LAK on r²SCAN geometries predicts that an In atom (bonded to 6 O; 3.71 Å from the defect) at an O vacancy holding one H (charge +1; as H on metal; the missing O was bonded to 3 In; nearest metals In at 2.0 Å, In at 2.3 Å, In at 2.4 Å, In at 3.1 Å and In at 3.2 Å) in In-Zn-O in the amorphous phase (In:Zn at. ratio 2:1) (remark: such values missed their lab check, which had only other elements; a learned potential made the glass; the structure isn't a minimum in HSE06) has a ¹¹⁵In quadrupolar coupling constant C_Q of 167 MHz. LAK on r²SCAN geometries gives an In atom (bonded to 6 O; 2.61 Å from the defect) at interstitial H (charge +1; as a hydroxyl; nearest metals In at 2.6 Å, In at 2.7 Å, In at 2.8 Å, In at 2.9 Å and In at 3.0 Å) in In-Zn-O in the amorphous phase (In:Zn at. ratio 5:1) (remark: such values missed their lab check, which had only other elements; a learned potential made the glass) a ¹¹⁵In quadrupolar coupling constant C_Q of 243 MHz. r2SCAN predicts that an In atom (bonded to 6 O; 3.93 Å from the defect) at an O vacancy (charge +2; the missing O was bonded to 2 In and 1 Ga; nearest metals Ga at 2.0 Å, In at 2.2 Å, In at 2.6 Å, In at 3.0 Å and Ga at 3.4 Å) in In-Ga-O in the amorphous phase (In:Ga at. ratio 2:1) (remark: such values missed their lab check, which had only other elements; a learned potential made the glass) has a ¹¹⁵In quadrupolar coupling constant C_Q of -142 MHz and an EFG tensor asymmetry of 0.62.